compound & symmetry & system & method & result \\
\hline
Sc2Se3 & #11 & - & vdW-DF2 & cell volume per atom 26.5 Å³/atom \\
AuCuAl & #156 & on the lattice of AuCuZn & r²SCAN-L & calculated Eg 0.00 eV \\